With PET-OMAD-S (machine-learned potential), we obtain for Rh_Mg× in rhombohedral ordered Mg0.25Zn0.75Rh (space group R-3m) (pure-element reservoirs, 32-atom supercell) a formation energy of 1.23 eV.

With r2SCAN+D3(BJ)-ATM, we obtain for V_In× (site 2 of 3) in monoclinic ordered In0.375Ga0.25Al0.375As (space group Cm) (pure-element reservoirs, 48-atom supercell) (remark: doubtful) a formation energy of 3.60 eV.

With PET-OMAD-S (machine-learned potential), we obtain for As_i× in tetragonal SrPtCuAs2 (space group P4/nmm) (pure-element reservoirs, 30-atom supercell) a formation energy of 1.66 eV.

With r2SCAN+SOC, we obtain for a neutral Zn-on-Au antisite (4-fold site) in La2RhAu3Zn4 (space group P-4m2) (30-atom cell, from the pure elements) (remark: doubtful: it includes the strain energy of another functional's geometry) a formation energy of 0.60 eV.

With PET-OMAD-S (machine-learned potential), we obtain for V_Mg× (next to 10 Mg and 2 Sn) in hexagonal Mg14YSn (space group P-6m2) (pure-element reservoirs, 32-atom supercell) a formation energy of 0.74 eV.

With r²SCAN, we obtain for Hf_i× in cubic MnHfF6 (space group Fm-3m) (pure-element reservoirs, 32-atom supercell) a formation energy of 7.14 eV.

With PET-MAD-S 1.6 (machine-learned potential), we obtain for F_i× in monoclinic NbSi3C4 (space group Pm) (pure-element reservoirs, 32-atom supercell) a formation energy of -0.03 eV.

With PBEsol, we obtain for Cr_La× in cubic LaCrF6 (space group Fm-3m) (pure-element reservoirs, 32-atom supercell) a formation energy of 8.86 eV.